Calculated properties

Within r2SCAN, the (10-10) surface of Nb2GaC MAX phase in P63/mmc is found to have a surface energy of 2.01 J/m2.
Within r2SCAN, the (01-15) surface of rhombohedral Zr2Zn3Al in R-3m is found to have a surface energy of 1.74 J/m2.
Within r2SCAN+rVV10, the (100) surface of rock-salt YAs in Fm-3m is found to have a surface energy of 0.90 J/m2.
Within r2SCAN, the (101) surface of orthorhombic Tb2Ir2Cu in Immm is found to have a surface energy of 1.52 J/m2.